Computed values

Formula & Symmetry & Case & Method & Remark & Result \\
\hline
AlNbO$_{4}$ & P-4m2 & - & PBE & without LO-TO splitting & top zone-centre optical mode 709 1/cm \\
InBP$_{2}$ & P-4m2 & - & PBE & - & atomic volume 18 Å³ per atom \\
Sn$_{3}$PbO$_{4}$ & - & two-dimensional crystal, in-plane uniaxial ε = +0.8%, ⊥ shortest lattice translation & PBE & doubtful & CBM depth below vacuum 2.5 eV \\
Na$_{2}$Ti$_{7}$Mn$_{2}$O$_{19}$ & C2/m & - & PBE+U & - & ΔH$_{f}$ -3.0 eV/atom \\
Mo$_{2}$VN$_{3}$ & P-3m1 & 1.5 GPa & WC & - & DOS near E$_{F}$ (about ±0.2 eV) 0.683 states/eV per atom \\
Li2CaI4 & P-42m & - & PBE & - & lowest q = 0 optical phonon frequency ν$_{opt}$ (minus sign if imaginary) 33.36 1/cm \\
InGa & Aem2 & ε = +2.4% along [001], all other strain components zero & LAK & - & calculated band gap 0.0 eV \\
K$_{2}$TlScBr$_{6}$ & Fm-3m & 4 GPa & PBEsol & - & hole effective mass (harmonic mean over directions) 0.442 m0 \\
SnSi$_{3}$ & P-4m2 & -1.5% isotropic strain within the (001) plane & PBE & without LO-TO splitting & top zone-centre optical mode 454 1/cm \\
FeNi3B4 & Pm & - & PET-OMat-S (machine-learned potential) & - & ΔH$_{f}$ -0.3 eV/atom \\
HfZrO$_{4}$ & Pc & - & HSE06 & - & calculated band gap 5.7 eV \\
Mg$_{3}$CdF$_{8}$ & Pm-3m & - & PBE & - & theoretical density 4.119 g/cm3; mean distance to the closest neighbouring atom 2.210 Å; lattice constant a 5.143 Å; avg. NN distance at the Mg site (8 neighbors) 2.202 Å \\